{"compound": "monoclinic SnNi5", "space_group": "C2/m, monoclinic", "system": "spins ferromagnetic", "method": "r²SCAN", "theoretical electronic band gap [eV]": 0.00}
{"compound": "tetragonal Ni3PdRh3Fe7", "space_group": "P4mm, tetragonal", "method": "r²SCAN", "remark": "doubtful: it relaxed to a cell whose proportions differ from the given one's by over 8%", "electronic density of states near the Fermi level (within about 0.4 eV) [states/eV per atom]": 0.833, "spin polarisation in the vicinity of the Fermi level [%]": -65.34, "largest single-site spin moment (m_max) [Bohr magnetons]": 3.355}